DFT results

We ran r²SCAN+rVV10 on CO/diamond(111) with 1 ML of H atop the surface C atoms (intact molecule, surface coverage 1.14 nm^-2) and found that its shortest adsorbate-surface C(ads)···H(surf) contact (non-bonded) is 2.82 Å and its largest change in C-O bond length on adsorption is 0.000 Å.